| Formula | Space group | Case | Functional | Remark | Result |
|---|---|---|---|---|---|
| amorphous In-Ga-Zn oxide (In:Ga:Zn = 1:1:2) | - | Ga atom (bonded to 4 O; 3.21 Å from the defect) at an O vacancy holding one H (charge +1; as H on metal; the missing O was bonded to 1 Ga and 2 Zn; nearest metals Zn at 1.7 Å, Zn at 1.8 Å, Ga at 2.6 Å, Zn at 3.1 Å and Ga at 3.2 Å) | LAK on r2SCAN geometries | such values missed their lab check; a learned potential made the glass | nuclear quadrupole coupling constant C_Q of ⁷¹Ga 13.8 MHz |
| step in which adsorbed CHCHCHCC and adsorbed O react to give adsorbed CCHCHCC and adsorbed OH on Mo(111) | - | - | RPBE//rev-vdW-DF2 | not checked against measurements | ΔE_rxn (species adsorbed separately) 0.44 eV |
| aqueous cleavage of the Ge-Cl bond of Ge(OH)3-Cl by HF with H3O⁺ | - | reactants plus 3 explicit H2O, preformed etchant complex conc. 1 M, associative mechanism | PBE0-D3(BJ)/SMD//B3LYP-D4 | this method missed its lab check | Gibbs energy of activation at 25 °C taken as the largest increase from the reactants or any preceding minimum 46.3 kJ/mol; log₁₀(k_TST/s⁻¹) per bond (25 °C, [preassociated etchant] = 1 M) 4.7 |
| uncovered, distorted (100) face of TaN in its cubic phase | - | surface Ta atom (bonded to 5 N, and to F of the adsorbate; 0.5 Å below the adsorbate-free surface's top heavy atom; one of 3 alike) beside reacted ClF3 (split into Cl (on Ta) and 3 × F (on Ta)), surface coverage 0.65 nm⁻² | r2SCAN on r2SCAN+rVV10 geometries | the thin slab distorts; the surface is metastable, as it has a lower form; other products may be lower | atoms-in-molecules (AIM) charge on Ta in the ground state 2.19 e; final-state Bader charge of Ta, including the core-hole charge 1.71 e; initial-state Ta 4f7/2 CLS range over like atoms (max − min) 0.12 eV |
| bare C54-TiSi2(001) | - | etch step XeF2(g) → 2 F (each on 1 Ti) + Xe (on 1 Ti) (XeF2 breaking its Xe-F bond), in-plane supercell area: 1.57 nm2 | r2SCAN+rVV10 | the surface is metastable, as it has a lower form | zero-point energy correction to the reaction energy, from separated reactants to product 0.01 eV |
| S⁺ fragment ion production via e⁻ + SeS₂ → SeS + S⁺ + 2e⁻ in the gas phase | - | - | r2SCAN-D4//ωB97X-D3(BJ) | not checked against measurements | reaction threshold energy from thermochemistry at 0 K 12.89 eV |
| InBr₃ as a crystalline solid | - | layered C2/m phase, primitive cell with Z = 2 | PBE0-D4//rev-vdW-DF2 | the same calculation in rev-vdW-DF2 missed its lab check on differences between like compounds; melting and decomposition are ignored; the volume may be wrong, to judge by measurements | log10 of the vapor pressure in Pa at 25 °C -10.2; log10 of the vapor pressure in Pa at 200 °C -0.8; log10 of the vapor pressure in Pa at 250 °C 0.7; log10 of the vapor pressure in Pa at 300 °C 2.1; T_sub at a vapor pressure of 1 Torr 576 K |
| the Rh vacancy on Rh/Si-terminated MnP-type RhSi(010) | - | ideal cut | DFT (PBEsol) | not checked against measurements | effective formation energy with chemical potentials set by the stoichiometric bulk crystal at 300 °C 0.85 eV |
| splitting off of C from adsorbed CHCHCHC, leaving adsorbed CHCHCH, on Si-terminated tetragonal MoSi₂(112) | - | - | harmonic transition-state theory on r2SCAN+rVV10//rev-vdW-DF2 | the same calculation in rev-vdW-DF2 missed its lab check on barriers; the surface itself rearranges | log10 of the reverse rate coefficient in s⁻¹ per surface site at 300 °C, for unit coverages of the reacting species 5.9 |
| HfO₂/SiO₂ on (001) Si₀.₇₅Ge₀.₂₅ coherently strained to silicon | - | Si atom (bonded to 1 O at 1.67 Å, 2 Si at 2.38 to 2.50 Å and 1 Ge at 2.46 Å; 1.3 Å from the defect's centre; 0.2 Å into the Si0.75Ge0.25 from the Si0.75Ge0.25/SiO2 interface at the channel's upper face) at an O vacancy (charge 0; at the Si0.75Ge0.25/SiO2 interface at the channel's upper face) in a stack | HSE06 ΔSCF | atoms' shifts narrowly missed their lab check; one small model of the interface; the alloy is an ordered stand-in; the frozen core made Si's shifts 12% too large in test molecules | Si 2p binding energy shift with respect to the same atom without the defect -0.65 eV |
| silicon carbide | P6₃mc, No. 186 | F_C at a 30° C-core Shockley partial on the (0001) basal plane, 4H polytype, Burgers vector 1/3⟨1-100⟩, line along ⟨11-20⟩, glide plane (0001), core structure: glide set, with its core atoms paired along the line, one defect per 12.3 Å of line | DFT (r2SCAN) | this method missed its lab check in Si | segregation energy to the dislocation for charge state +1, sign chosen so that positive means attraction 3.53 eV; segregation energy to the dislocation for charge state +2, sign chosen so that positive means attraction 3.47 eV; segregation energy to the dislocation for charge state 0, sign chosen so that positive means attraction 4.29 eV; segregation energy to the dislocation for charge state -1, sign chosen so that positive means attraction 5.62 eV |
| melt-quenched amorphous InGaZnO₄ (quench rate 3 K/ps) | - | O atom (neighbours Zn at 1.98 Å (which has 4 O), In at 2.03 Å (4 O), In at 2.13 Å (6 O); 2.42 Å from the defect) at an O vacancy (charge +2; the missing O was bonded to 1 In, 1 Ga and 2 Zn; nearest metals Zn at 2.1 Å, Zn at 2.3 Å, In at 2.5 Å, Zn at 3.0 Å and Ga at 3.1 Å) | LAK ΔSCF on r2SCAN geometries | not checked against measurements; a learned potential made the glass; includes a lasting rearrangement of the glass; without the cell's charged background, about 0.2 eV higher per unit of positive charge | XPS chemical shift ΔEb of the O 1s level relative to its mean in the defect-free film 0.39 eV |
| the transition state of the gas-phase reaction Hf(CH3O)(MeCp)2(CH3) + cyclo[NHSiH2NHSiH2] → Hf(NHSiH2NHSiH2OCH3)(MeCp)2(CH3) | - | singlet path, step 2 of 2; second reactant: a molecular model of a silazane ring of two Si; surface modeled: silicon nitride | ωB97X-D3(BJ) | - | imaginary frequency ν‡ (absolute value) 102 1/cm; net Hirshfeld charge on the first reactant moiety 0.17 e |
| Ru(0001) with its terrace covered by 1.0 F per nm² | - | etch step *RuOF + *F → RuOF2(g) (the Ru is an adatom, and takes F from the terrace), in-plane supercell area: 1.01 nm2 | RPBE//r2SCAN+rVV10 | not checked against measurements; its electronic state is in doubt | energy barrier 0.49 eV |
| gaseous Rh | - | name: rhodium atom | ωB97M-V//ωB97X-D3(BJ) | not checked against measurements; a ground state's spin is unsure; an atom's spin-orbit lowering may be too small | electron affinity E(optimized neutral) − E(optimized anion) 1.00 eV |
| CF₂⁻ + CF channel of dissociative attachment to C₂F₃ in the gas phase | - | parent molecule: trifluorovinyl radical | PBE0-D3(BJ)//ωB97X-D3(BJ) | not checked against measurements | reaction threshold energy from thermochemistry at 0 K 2.85 eV |
| reaction 1/2 Mo(s) + H2O(g) → 1/2 MoO2(s) + H2(g) | - | - | r2SCAN+rVV10//rev-vdW-DF2 | not checked against measurements | reaction energy without zero-point or thermal corrections -0.76 eV; Gibbs reaction energy at 200 °C, all gases at 1 bar each -0.72 eV; Gibbs reaction energy at 300 °C, all gases at 1 bar each -0.67 eV; Gibbs reaction energy at 400 °C, all gases at 1 bar each -0.63 eV |
| amorphous Al2O3 with 7.2 OH per nm² | - | MoO2Cl2 adsorbed on a full inhibitor layer of isopropanol (bound by iPrOH + OH* → C3H7O* + H2O; 3.6 per nm²), less one molecule per cell,, 1.11 nm² cell | transition-state theory on HSE06-D3(BJ)//r2SCAN+rVV10 | not checked against measurements; one patch of a glass that a learned potential made; the slab has a lower form; with estimated vibrations | Arrhenius activation energy Ea,des for desorption of the intact molecule, T = 400 °C 1.32 eV; log10 of the rate coefficient for molecular desorption in s⁻¹ at 250 °C 5.2; log10 of the rate coefficient for molecular desorption in s⁻¹ at 400 °C 8.1; log10 of the rate coefficient for molecular desorption in s⁻¹ at 550 °C 9.9 |
| monoclinic ZrO2 | P21/c | Si on Zr's site | DFT (r2SCAN) | - | silicon Bader net charge at a total defect charge of 0 3.28 e; silicon Bader net charge at a total defect charge of -1 2.51 e; silicon Bader net charge at a total defect charge of -2 1.90 e |
| Pca2_1 HfO₂ (010) slab in vacuum (8 cation layers) | - | polar axis [001], F-substituted surfaces, 2 O per 26 Å² on each face exchanged for 2 F apiece | HSE06 on r2SCAN+rVV10 geometries | this method missed its lab check; the k-mesh can miss a band edge | ionization energy from the bulk VBM averaged over both surfaces 8.53 eV |
| reaction Ru(acac)2(CO)2* → Ru(acac)2(CO)* + CO* on Al-terminated RuAl(100) | - | acac: acetylacetonate | rev-vdW-DF2 | this method missed its lab check; the barrier may be far too high, as the path may not begin at the reactant's lowest pose | barrier height from the adsorbed reactant to the transition state 1.87 eV; TS energy vs. gas-phase reactant -2.20 eV |
| gaseous SiMe3(dmae) | - | name: (2-dimethylaminoethoxy)trimethylsilane | ωB97M-V//ωB97X-D3(BJ) | - | N 2p AO contribution to the ionized MO (vertical ionization) 64 %; H 1s AO contribution to the ionized MO (vertical ionization) 21 %; C 2p AO contribution to the ionized MO (vertical ionization) 7 %; RMS radius of the orbital vacated by vertical ionization 1.6 Å |
| wurtzite GaN with Ca on 12.5% of the cation sites and Si on 12.5% of the cation sites | - | stress-free, one quasi-random Ga36Ca6Si6N48 cell, lowest unconstrained path found for polarization reversal in 48 formula units | r2SCAN+rVV10 | - | cell volume per cation at the saddle point 23.77 Å³; (c/a)_TS 1.620; calculated band gap (at the transition state) 1.75 eV |
| the gas-phase ion-pair formation e⁻ + Zn(GeH3)Cl → Zn(GeH3)⁺ + Cl⁻ + e⁻ | - | - | B2GP-PLYP-D3(BJ)//ωB97X-D3(BJ) | not checked against measurements | reaction threshold energy from thermochemistry at 0 K 7.76 eV |